1. α-cristobalite SiO2(101) with 4.9 Q³ silanols/nm², O atom (bonded to C and Ti; one of 4 alike) of intact adsorbed Ti(OEt)4, coverage 0.61 per nm²: HSE06 ΔSCF on r2SCAN+rVV10 geometries (remark: its lab check passed, but had no case like this) core-level O 1s binding energy (from the vacuum level of the adsorbate-free surface, calibrated to one measured line) 536.62 eV, core-level O 1s binding-energy shift (relative to the substrate's own line) -1.33 eV
2. surface-hydroxylated m-HfO2(-111) (2.3 OH_t and 2.3 OH_br per nm²), O atom (in H2HfO2; bonded to H and Hf) of the adsorbed product of the step O-H* + O-Hf(OH)3* → (O)2Hf(OH)2* + H2O (earlier: HfCl4 binds at O-H and loses Cl as HCl, then H2O replaces the grafted group's Cl with OH, releasing HCl (three times)), coverage 0.76 per nm²: r2SCAN ΔSCF on r2SCAN+rVV10 geometries (remark: its lab check passed, but had no case like this; the product may have lower forms) core-level O 1s binding energy (from the vacuum level of the adsorbate-free surface, calibrated to one measured line) 537.14 eV, core-level O 1s binding-energy shift (relative to the substrate's own line) 1.93 eV, initial-state part of the O 1s shift (relative to the substrate's own line) 0.37 eV, final-state (screening) part of the O 1s shift (relative to the substrate's own line) 1.56 eV